Simulation summary

* ZrTeS (space group P213): r2SCAN+rVV10 crystal density 5.47 g cm⁻³, energy relative to the most stable decomposition products 85 meV per atom, cohesive energy 5.20 eV per atom
* Rb2ThH6 (space group P-62m): r2SCAN crystal density 4.34 g cm⁻³, energy relative to the most stable decomposition products -3 meV per atom, cohesive energy 2.80 eV per atom